r2SCAN gives O-site P (PO) in alpha-quartz silica (P3221, No. 154) (net magnetization 1 μB (q = +2), 2 μB (q = +1), metastable geometry for q = +1) (remark: it has rearranged away from the named sites; a lower electronic state was found; one vibration describes it poorly; such values missed their lab check) a Huang–Rhys factor in charge state +2, starting from the geometry of charge state +1 of 42, a ħω_eff, charge state q = +2, along the +2/+1 configuration coordinate of 32 meV, a Huang–Rhys factor in charge state +1, starting from the geometry of charge state +2 of 190, a ħω_eff, charge state q = +1, along the +2/+1 configuration coordinate of 15 meV and a full width at half maximum of the emission band at 0 K for electron capture at charge +2 of 0.69 eV.
r2SCAN predicts that Hf-site Ru (RuHf) in baddeleyite-type hafnium oxide (overall spin moment 0 μB when the defect charge is -2, 1 μB when it is -3) (remark: a lower electronic state was found; one charge is never the lowest (negative U); one vibration describes it poorly; such values missed their lab check) has a Huang–Rhys factor in charge state -2, starting from the geometry of charge state -3 of 91, a ħω_eff, charge state q = -2, along the -2/-3 configuration coordinate of 27 meV and a ħω_eff, charge state q = -3, along the -2/-3 configuration coordinate of 21 meV.
HISS gives N on the Si site (NSi) in β-silicon nitride (net magnetization 0 μB (q = -3), 1 μB (q = -4), metastable geometry for q = -3) (remark: a lower electronic state was found; one charge is never the lowest (negative U); the same atoms are lower as another defect; an unsure charge correction; one vibration describes it poorly; such values missed their lab check) a Huang–Rhys factor in charge state -3, starting from the geometry of charge state -4 of 23, a ħω_eff, charge state q = -3, along the -3/-4 configuration coordinate of 66 meV, a ħω_eff, charge state q = -4, along the -3/-4 configuration coordinate of 55 meV and an emission FWHM at 0 K for hole capture in charge state -4 of 0.49 eV.
DD-r2SCAN gives Br on O's site in α-Al2O3 (R-3c) (net spin 0 μB at charge +1 and 1 μB at charge 0) (remark: one charge is never the lowest (negative U); one vibration describes it poorly; from an extrapolated curve; such values missed their lab check) a Huang–Rhys factor in charge state 0, starting from the geometry of charge state +1 of 74.